| formula | case | method | remark | removal energy at the easiest site found, with any ligands taken from the surface [eV] |
|---|---|---|---|---|
| clean (111) surface of cubic bixbyite In2O3 following hydrogen adsorption to a coverage of 10.1 atoms/nm² | removal of one surface atom as H2O(g), surface area of 1.78 nm² per cell | HSE06//r²SCAN+rVV10 | not checked against measurements; a rebuilt layer, which a real surface needn't reach; an upper bound; electrons probably enter the slab's conduction band, so it's sensitive to the cell and method | 0.31 |
| initially bare Si(100), with buckled dimers (p(2×2)), after adsorbing 3.4 H per nm² | removal of one surface atom as SiH(g), 1.18 nm² cell | RPBE//r²SCAN+rVV10 | not checked against measurements; an upper bound | 6.03 |
| (100)-(2×1) Si0.5Ge0.5 with a single H on each dimer atom, after trading 6.5 H per nm² for I | removal of one surface atom as SiI(g), surface area of 1.23 nm² per cell | HSE06//r²SCAN+rVV10 | not checked against measurements; an upper bound; one random arrangement of the alloy | 4.85 |
| Ru(0001) surface carrying 11.9 adsorbed bromine atoms per nm², with no termination before adsorption | removal of one surface atom as RuBr2(g), surface area of 0.76 nm² per cell | RPBE//r²SCAN+rVV10 | not checked against measurements; a rebuilt layer, which a real surface needn't reach; an upper bound | 1.52 |